DFT results

cubic Mo (#229), randomly distributed substitutional Ti on Mo sites, concentration of 12.0 per 100 host sites
functional: DFT (PBEsol)
ρ: 9.85 g/cm³
ΔV/V0 vs. the defect-free crystal with equal site count (uncertainty ≥ 0.5 percentage points): -0.1 %

monoclinic P21/c HfO2 co-doped with Y (3.12%) and P (3.12%) on the cation sublattice, fully relaxed, single Hf30YPO64 SQS
functional: r2SCAN+rVV10
mass density: 9.702 g/cm³
effective polar phonon wavenumber: 343 1/cm

Ru48Al12C40 in amorphous form, melt-quench model
functional: DFT (PBEsol)
remark: some light atoms bonded to each other; a learned potential made the glass
mass density: 8.26 g/cm³

solid Nd(C5H4SiMe3)3 (C5H4SiMe3 has SMILES C[Si](C)(C)c1cc[cH-]c1), molecular crystal, orthorhombic, Pbca, Z = 8
functional: rev-vdW-DF2
ρ: 1.413 g/cm³
lattice constant along the shortest cell axis: 8.255 Å
median of the three unit-cell edge lengths: 21.868 Å
largest lattice constant: 28.955 Å

orthorhombic NiSi (#62), randomly distributed substitutional Mg on Si sites, 12.0 defects per 100 lattice sites, i.e. 24% of the Si sublattice
functional: DFT (PBEsol)
remark: a cell changed shape, which a film might not allow
ρ: 5.75 g/cm³
ΔV/V0 vs. the defect-free crystal with equal site count (uncertainty ≥ 0.5 percentage points): 4.7 %

cubic ScAl3 (#221), randomly distributed substitutional Si on Al sites, 5.8 defects per 100 lattice sites, i.e. 8% of the Al sublattice
functional: DFT (PBEsol)
ρ: 3.13 g/cm³
ΔV/V0 vs. the defect-free crystal with equal site count (uncertainty ≥ 0.5 percentage points): -1.4 %

cubic Al (#225), randomly distributed substitutional Ga on Al sites, concentration of 25.0 per 100 host sites
functional: DFT (PBEsol)
remark: a cell changed shape, which a film might not allow
ρ: 3.78 g/cm³
ΔV/V0 vs. the defect-free crystal with equal site count (uncertainty ≥ 0.5 percentage points): 2.1 %

solid Sn(C16H36N3O)2 (C16H36N3O has SMILES CC(C)(C)NCC([O-])(CNC(C)(C)C)CNC(C)(C)C), molecular crystal in the P21/c structure, primitive cell of 4 formula units
functional: rev-vdW-DF2
ρ: 1.178 g/cm³
length of the crystallographic unique axis: 15.479 Å

cubic Rh (#225), randomly distributed substitutional Ge on Rh sites, concentration of 5.8 per 100 host sites
functional: DFT (PBEsol)
ρ: 12.4 g/cm³
ΔV/V0 vs. the defect-free crystal with equal site count (uncertainty ≥ 0.5 percentage points): 0.3 %

tetragonal (P42/nmc) Hf0.25Zr0.75O2:Ca with Ca at a cation-site fraction of 6.25% and compensating V_O at an O-site fraction of 3.12%, fully relaxed, single Zr23Hf7Ca2O62 SQS
functional: r2SCAN+rVV10
remark: the tetragonal cell is distorted, and is tetragonal only on average
mass density: 6.804 g/cm³
effective polar phonon wavenumber: 243 1/cm

orthorhombic TiSi2 (#70), randomly distributed substitutional Zr on Ti sites, 11.9 defects per 100 lattice sites, i.e. 36% of the Ti sublattice
functional: DFT (PBEsol)
ρ: 4.50 g/cm³
ΔV/V0 vs. the defect-free crystal with equal site count (uncertainty ≥ 0.5 percentage points): 6.6 %

polar orthorhombic (Pca21) ZrO2 with Ga on 12.5% of the cation sites and compensating vacancies on 3.12% of the O sites, (111) epitaxial film, 0% biaxial strain, alloy modeled by one Zr28Ga4O62 SQS
functional: r2SCAN+rVV10
remark: the polar phase is strongly distorted
mass density: 5.889 g/cm³
effective polar phonon wavenumber: 253 1/cm